Calculated properties

We ran r²SCAN molecular dynamics on the recoil ejection of AlBr2 from the surface of clean Al(111) surface after addition of 10.9 Br/nm² (COM kick to AlBr2 along the outward normal, 2 Al-Br bonds to slab, group's Al at depth 2.06 Å from topmost atom, A_cell = 0.83 nm², T = 0 K) (remark: not checked against measurements) and found that its estimated final outward KE of escaped AlBr3 following a recoil of 2.272 eV is 0.13 eV, its estimated final outward KE of escaped AlBr3 following a recoil of 2.529 eV is 0.14 eV, its estimated final outward KE of escaped AlBr3 following a recoil of 2.713 eV is 0.15 eV, its estimated final outward KE of escaped AlBr3 following a recoil of 2.862 eV is 0.06 eV and its estimated final outward KE of escaped AlBr3 following a recoil of 4.77 eV is 2.21 eV.